Computed values

compound	system	functional	shortest bond from adsorbate C to surface Ru [angstrom]
CO2 adsorbed on the bare (0001) facet of Ru	non-dissociative adsorption, θ = 0.99 nm⁻²	vdW-DF2	2.15